With HSEsol, we obtain for the (010) surface of Cs2In2As2O (C2/m) (4.3 Å film) a valence band maximum below the vacuum level of 2.9 eV. With MVS, we obtain for Cs2MgCl4(100) (I4/mmm, no. 139) (slab thickness = 7.6 Å) a valence band maximum below the vacuum level of 6.0 eV. Calculations on the (11-20) surface of CsIBr2 (R-3m) (16.1 Å film) with vdW-DF3-opt1 yield a valence band maximum below the vacuum level of 5.9 eV. Calculations on ordered HgS0.6Se0.4(100) (C2, no. 5) (slab thickness = 14.2 Å) with HISS+SOC yield a valence band maximum below the vacuum level of 6.6 eV.